Simulation summary

DD-RSH-CAM gives a silver substitutional in C (#227) an Ag–C nearest-neighbour bond length for charge +2 of 1.89 Å, an off-center displacement of Ag (charge state +2) of 0.07 Å, an Ag–C nearest-neighbour bond length for charge +1 of 1.89 Å, an off-center displacement of Ag (charge state +1) of 0.06 Å, an Ag–C nearest-neighbour bond length for charge 0 of 1.89 Å and an off-center displacement of Ag (charge state 0) of 0.00 Å. r2SCAN gives a silver atom occupying a silicon lattice site in zincblende SiC an Ag–C nearest-neighbour bond length for charge 0 of 2.14 Å, an off-center displacement of Ag (charge state 0) of 0.01 Å, an Ag–C nearest-neighbour bond length for charge -1 of 2.14 Å and an off-center displacement of Ag (charge state -1) of 0.01 Å.